Computed values

Calculations on tetragonal Al2InAg3Se6 [I-4, #82] with SG4 (remark: doubtful: it includes the strain energy of another functional's geometry) yield a formation energy per atom of -0.45 eV atom⁻¹.

With LAK, we obtain for Mn3Co2Ni7 [Pmmm] (remark: doubtful: it includes the strain energy of another functional's geometry) a formation energy per atom of -0.07 eV atom⁻¹.

With SevenNet-l3i5 (machine-learned potential), we obtain for Al7N3Sb2As2 [P1] a formation energy per atom of -0.47 eV atom⁻¹.

Calculations on MgAg4P2 [P42/mnm] with MACE-MPA-0 (machine-learned potential) yield a formation energy per atom of -0.02 eV atom⁻¹.

With r²SCAN+D3(BJ), we obtain for MgAl2P2 [P63/mmc] a formation energy per atom of -0.56 eV atom⁻¹.

With vdW-DF-C09, we obtain for Sn2PtSe6 [P-3m1] (remark: doubtful: it relaxed to a cell whose proportions differ from the given one's by over 8%) a formation energy per atom of -0.36 eV atom⁻¹.

With PBEsol, we obtain for tetragonal CuAuMn2N [P4/mmm, #123] (remark: doubtful) a formation energy per atom of -0.18 eV atom⁻¹.

With LDA, we obtain for rhombohedral Sn3MgS2Se2 [R-3m, #166] (remark: doubtful: it includes the strain energy of another functional's geometry) a formation energy per atom of -0.62 eV atom⁻¹.

Calculations on ZrTiNi2Si2 [R3m] with HSE06 yield a formation energy per atom of -0.86 eV atom⁻¹.

With LDA, we obtain for rhombohedral SnMgPb2S4 [R-3m, #166] a formation energy per atom of -0.77 eV atom⁻¹.

Calculations on tetragonal Au4Pd4Mg [I4/mmm, #139] with vdW-DF2 (remark: doubtful: it includes the strain energy of another functional's geometry) yield a formation energy per atom of -0.18 eV atom⁻¹.

Calculations on monoclinic PtIr3Nb4 [P2/m, #10] with r2SCAN yield a formation energy per atom of -0.64 eV atom⁻¹.